Computed values

Crystal  Space group  System  Theory  Remark  Result  experiment
Ba2O6PtTi  Fm-3m, cubic  point defect K_Ba  the study of a defect (r2SCAN+rVV10, against HSE06's band edges, with one trapped carrier's self-interaction removed)  -  defect formation energy (DFE) with EF at the center of the band gap, under defect-favoring growth conditions 0.37 eV  -
MgAl2S4 (magnesium thioaluminate)  R-3m, rhombohedral  -  r2SCAN+rVV10  -  ΔEf -1.38 eV/atom  -
(110) chalcopyrite copper aluminum disulfide surface  -  -  DFT (r2SCAN)  -  surface formation energy 0.64 J m-2  -
AgCdBeAlS4  Pc  (230) surface  r2SCAN+rVV10  perhaps lowered by a distortion  surface formation energy 0.58 J m-2  -
(110) Mg2Zn surface  Ibam, orthorhombic  -  DFT (r2SCAN)  -  electron work function 3.69 eV  -
(20-1) CuNbO3 surface  C2/m, monoclinic  -  DFT (r2SCAN)  -  valence band maximum below the vacuum level 5.22 eV  -
CrO4Pb2  P4_2/mbc, tetragonal  -  DFT (r2SCAN)  -  computed VBM–CBM gap 0.00 eV  -
(10-1) N5Tb4Zr2 surface  C2/m, monoclinic  -  DFT (r2SCAN)  -  electron work function 2.66 eV  -
Ac4AsGa2N5  C2/c, monoclinic  -  r2SCAN+rVV10  -  ΔEf -1.12 eV/atom  -
Cd3Mn2Pt5  P4/mmm, tetragonal  -  DFT (r2SCAN)  -  bulk modulus B0 165 GPa  -
VO(AsO4) (vanadyl arsenate)  P4/n, tetragonal  -  r2SCAN+rVV10  -  ΔEf -1.90 eV/atom  -
OSe3Te  P1, triclinic  point defect Sb_Te  r2SCAN+rVV10, against HSE06's band edges  -  energy separation between the deepest defect level and the nearest band edge 0.11 eV; acceptor ionization energy ΔEA from the valence band edge 0.11 eV  -
inverse spinel magnesium indium sulfide  Imma, orthorhombic  -  r2SCAN+rVV10  -  volumetric mass density 4.12 g cm⁻³; energy relative to competing phases -7 meV per atom; cohesion energy 3.83 eV/atom  MgIn2S4 (spinel, Fd-3m): density 4.132 g/cm³ (X-ray density)
AlNi6Zn  Fm-3m, cubic  -  DFT (r2SCAN)  -  max. atomic moment 0.45 μB; saturation magnetization 0.31 T; magnitude of the spin polarization at the Fermi level 57 %; FM stabilisation energy against the most favourable competing order 42.9 meV per magnetic atom  -
MgNa2Sn  P6_3/mmc, hexagonal  -  DFT (r2SCAN)  -  net spin moment 0.00 Bohr magnetons per atom  -
NaCa13Cm(O2)15  I4, tetragonal  -  DFT (r2SCAN)  -  volumetric mass density 3.80 g cm⁻³; energy relative to competing phases 76 meV per atom; cohesion energy 4.66 eV/atom  -
OSSi  C2, monoclinic  -  DFT (r2SCAN)  -  volumetric mass density 1.95 g cm⁻³; energy relative to competing phases 64 meV per atom; cohesion energy 5.31 eV/atom  -
(100) Co2NTa4 surface  Fd-3m, cubic  -  DFT (r2SCAN)  -  surface formation energy 3.24 J m-2  -
Re2O7  P21/m  -  DFT (r2SCAN)  -  computed VBM–CBM gap 3.06 eV  -
Bi4Ti3O12  I-43d  -  DFT (r2SCAN)  -  computed VBM–CBM gap 4.19 eV  Bi4Ti3O12 (phase not stated): band gap 3.1 eV
Gd2Si2O7  C2/m  -  DFT (r2SCAN)  -  ΔEf -3.44 eV/atom  -
Ba4Cu3O8  R3m, rhombohedral  -  r2SCAN+U  -  shear modulus 45 GPa; Young's modulus (Y) 118 GPa  -
Cu2ScSe3TeY  P3m1, trigonal  -  hybrid DFT (HSE06)  -  mean atomic volume 23.7 Å3/atom  -
HfPt6Y  R-3m, rhombohedral  -  DFT (r2SCAN)  -  bulk modulus B0 215 GPa  -
(210) Al3Co surface  Pnma, orthorhombic  nonmagnetic calculation  DFT (r2SCAN)  -  electron work function 4.12 eV  -
CGe3Nb5  P6_3/mcm, hexagonal  -  r2SCAN+rVV10  -  volumetric mass density 8.42 g cm⁻³; energy relative to competing phases -12 meV per atom; cohesion energy 6.61 eV/atom; N(EF) 0.39 per eV per atom  -
KNb3Ru8Sn5Sr2  P4/mmm, tetragonal  -  DFT (r2SCAN)  -  ΔEf -0.38 eV/atom  -
Ta4O9  C2/c  (31-1) surface  DFT (r2SCAN)  -  surface formation energy 1.11 J m-2  -
Mn(SCN)2  C2/m  (11-1) surface  r2SCAN+rVV10  -  surface formation energy 0.25 J m-2  -
Nb2O7SiSr2  Pca2_1, orthorhombic  -  DFT (r2SCAN)  -  ΔEf -3.03 eV/atom  -
CaK3Mn4O16SrY3  P2_1, monoclinic  -  DFT (r2SCAN)  -  mean atomic volume 12.4 Å3/atom  -
AlN (aluminum nitride)  -  point defect v_N  the study of a defect in DD-RSH-CAM (with r2SCAN's lattice and size correction)  -  EA − E_VBM of the defect (DD-RSH-CAM) 5.45 eV; depth of the deepest CTL from the closest band edge (DD-RSH-CAM functional) 1.59 eV; anion vacancy donor level below the conduction band minimum (DD-RSH-CAM) 1.56 eV  -